Compound	Symmetry	System	Functional	Remark	Result
H adatom on Rh(211) precovered with 1.7 hexafluoroacetylacetonate per nm²	-	1.78 nm² cell, hfac: hexafluoroacetylacetonate	RPBE//rev-vdW-DF2	the same calculation in rev-vdW-DF2 missed its lab check on clean surfaces; the layer has a lower arrangement that the search missed; the search may have missed a lower arrangement of the layer; the clean surface's cell may differ in width	E_ads − E_ads(clean surface), positive if weaker 0.01 eV
m-HfO2	-	complex formed by a carbon-on-oxygen substitution and an yttrium-on-hafnium substitution (C_O–Y_Hf), charge +3, on the O site with 3 Hf at 2.04 to 2.14 Å, atom: O with 1 C at 1.29 Å, 1 Hf at 2.16 Å and 1 Y at 2.35 Å, 1.3 Å from the defect	r2SCAN	-	ground-state partial charge on oxygen from Bader analysis -1.27 e; change in O Bader charge relative to the perfect crystal 0.02 e
In-Ga-Zn oxide (amorphous, 1:3:2 metal atomic ratio)	-	O atom (bonded to 2 Ga and 1 Zn; 1.82 Å from the defect) at interstitial H (charge +1; as a hydroxyl; nearest metals Ga at 2.4 Å, Zn at 2.6 Å, Ga at 2.7 Å, Ga at 2.9 Å and Zn at 3.0 Å)	LAK on r2SCAN geometries	such values missed their lab check; a learned potential made the glass	¹⁷O quadrupolar coupling constant C_Q 4.02 MHz
Hf-doped MgZnO2 (Pmc2₁), 6.25% Hf_Mg, 1.3×10²¹ cm⁻³	-	long-range-ordered alloy, regularly spaced neutral dopants, constrained to the pristine r2SCAN cell, no SO coupling	TASK on r2SCAN geometries	not checked against measurements	Fermi level relative to the conduction band minimum of the undoped host at the same electron concentration with a jellium background 1.512 eV
Ni(CO)3 adsorbed on Al-terminated NiAl(100)	-	-	rev-vdW-DF2	some starts fell apart, so it may be short-lived	d(Ni_ads–Al_surf), shortest 2.49 angstrom; nearest-neighbor distance from adsorbate Ni to surface Ni 2.72 angstrom; d(C_ads–Al_surf), shortest 2.07 angstrom; longest Ni-C bond length in the adsorbate 1.99 angstrom; longest C-O bond length in the adsorbate 1.17 angstrom
amorphous indium-zinc oxide (2:1 In:Zn)	-	In atom (bonded to 5 O; to 6 O without the defect; 2.40 Å from the defect) at an O vacancy (charge +2; the missing O was bonded to 3 In and 1 Zn; nearest metals Zn at 2.0 Å, In at 2.4 Å, In at 2.5 Å, In at 2.6 Å and In at 3.3 Å)	LAK on r2SCAN geometries	such values missed their lab check, which had only other elements; a learned potential made the glass	¹¹⁵In quadrupolar coupling constant C_Q 180 MHz
wurtzite AlN	-	complex formed by a hafnium-on-aluminum substitution and a magnesium-on-aluminum substitution (Hf_Al–Mg_Al), charge +1, spin 1/2, about Cs symmetry, nucleus: Hf with 5 N at 2.01 to 2.92 Å, part of the defect, 5.03 Å from the atom with the most spin	PBEsol on HSE06 geometries	-	Voronoi atomic spin population ρ 0.002 electrons
Si-I	-	complex formed by a substitutional gold impurity and a substitutional boron impurity (Au_Si–B_Si), spin-polarized, total moment 2 μB at charge state 0 and 3 μB at charge state -1	HSE06	the spin is unsure; the pair isn't bound at some charges; such values missed their lab check	full width at half maximum of the emission band at 0 K for electron capture at charge 0 0.10 eV; PL band width W(0 K) for hole capture by the -1 state 0.10 eV
α-quartz SiO2	P3221	Ga on Si's site next to interstitial Cu, charge -1, spin 1/2, about C1 symmetry, nucleus: Cu with 2 O at 1.96 to 2.29 Å and 1 Si at 2.34 Å, part of the defect and with the most spin	DD-PBE0 on HSE06 geometries	transition-metal guests' couplings missed their lab check; this charge is never the stable one	Fermi contact contribution to the ⁶³Cu hyperfine coupling 3042 MHz; ⁶³Cu anisotropic hyperfine constant b (A∥ = a + 2b) 47.8 MHz
amorphous In-Ga-Zn oxide (In:Ga:Zn = 1:4:1)	-	In atom (with a share of the trapped electrons; neighbours O at 2.03, 2.13 and 2.16 Å; nearest metal Ga at 2.59 Å; 4.21 Å from the defect) at interstitial H (charge -1; as a hydroxyl; nearest metals Ga at 2.5 Å, Zn at 2.5 Å, Ga at 2.5 Å, Ga at 2.5 Å and Ga at 2.7 Å)	r2SCAN ΔSCF	not checked against measurements; a learned potential made the glass; metals trap two of the electrons, and in HSE06 such forms are almost never as stable as charge +1; includes a lasting rearrangement of the glass; without the cell's charged background, about 0.2 eV higher per unit of positive charge	XPS chemical shift ΔE_b of the In 3d level relative to its mean in the defect-free film -0.18 eV
a-HfO2 on a-InGa3Zn2O8	-	Hf atom (bonded to 6 O at 2.01 to 2.31 Å and 2 F at 2.24 to 2.52 Å; bonded to the added F; 0.2 Å into the amorphous HfO2 from the interface) at an O vacancy with added 2 F (charge 0; 1.4 Å into the amorphous HfO2 from the interface) in a stack	HSE06 ΔSCF	atoms' shifts narrowly missed their lab check; one small model of the interface; includes a wider rearrangement of the stack; the frozen core made Hf's shifts 21% too large in test molecules	Hf 4f core-level shift relative to the same atom in the defect-free structure 0.32 eV
InGaZnO4 with an amorphous structure	-	reaction In-O + NH3 → In-NH2 + H-O of one molecule with one In-O bond, at one 2.27 Å bond picked for a low product, with the attacked In bonded to 5 O, and the leaving O to 1 Ga, 2 Zn and 1 In at angles of 90°, 95° and 118° to the bond	rev-vdW-DF2 on r2SCAN+rVV10 geometries	barely checked against measurements; a learned potential made the glass; other bonds change too; probably about 0.2 eV too low, to judge by coupled cluster on molecules; the search is unsure in glasses with a metal; includes the molecule's move from another atom, where it may react more easily; the attacked bond doesn't fully break	E_TS − E(lowest state of the molecule beside the bond) 2.00 eV